Computed values

a mean-field microkinetic model on optB88-vdW//rev-vdW-DF2 (worse than guessing on published processes) predicts that thermal ALD of Mo2N on Mo/N-terminated β-Mo2N(001) from MoO2Br2, then (CH3)2NNH2 (doses: 10 Pa for 2 s then 100 Pa for 10 s, with 5 s purges) (remark: this model missed its lab check; the model lacks some of a nitride's states, so a lack of growth may be false; saturation is unsure, as dense layers rebuild the surface; no growth of Mo2N, with solid C favoured; that may be false, as this functional puts deposition too far uphill) has a net Mo GPC at 300 °C of 0.00 atoms/nm² and a net N GPC at 300 °C of 0.00 atoms/nm². a mean-field microkinetic model on optB88-vdW//rev-vdW-DF2 (worse than guessing on published processes) predicts that thermal atomic layer deposition of Mo on Mo(110) from Mo(C6H6)2 and O2, with Mo(C6H6)2 dosed first (doses: 10 Pa for 2 s then 100 Pa for 10 s, with 5 s purges) (remark: this model missed its lab check; the model has no sink for the precursor's carbon, so any that stays limits growth; saturation is unsure, as dense layers rebuild the surface; no growth of Mo, with solid MoO2 favoured; that may be false, as this functional puts deposition too far uphill; the precursor alone deposits more if its residues can form a compound; the lack of growth may be false, as a ligand can't leave in the model) has a net Mo GPC at 300 °C of 0.00 atoms/nm². a mean-field microkinetic model on rev-vdW-DF2 (worse than guessing on published processes) predicts that MoO2Br2/SiHCl3/H2 thermal ALD of MoSi2 on Si-terminated hexagonal MoSi2(10-11) (doses: 10 Pa for 2 s then 100 Pa for 10 s then 100 Pa for 10 s, with 5 s purges) (remark: this model missed its lab check; some by-products' volatility is assumed; saturation is unsure, as dense layers rebuild the surface; no growth of MoSi2, with solid SiO2 favoured; that may be false, as this functional puts deposition too far uphill) has a net Mo GPC at 100 °C of 0.00 atoms/nm², a net Si GPC at 100 °C of 0.00 atoms/nm², a net Mo GPC at 200 °C of 0.00 atoms/nm² and a net Si GPC at 200 °C of 0.030 atoms/nm². a mean-field microkinetic model on optB88-vdW//rev-vdW-DF2 (worse than guessing on published processes) gives thermal ALD of Mo5Si3 on Si-terminated Mo5Si3(110) from Mo((CH3)3CN)2(N(CH3)2)2, then SiH3N(CH3)2 (doses: 10 Pa for 2 s then 100 Pa for 10 s, with 5 s purges) (remark: this model missed its lab check; growth from the precursor alone may be false; the model has no sink for the precursor's carbon, so any that stays limits growth; self-limited growth, off the film's composition, with solid Si3N4 favoured; not yet steady) a net Mo GPC at 400 °C of 3.4 atoms/nm² and a net Si GPC at 400 °C of 0.0078 atoms/nm².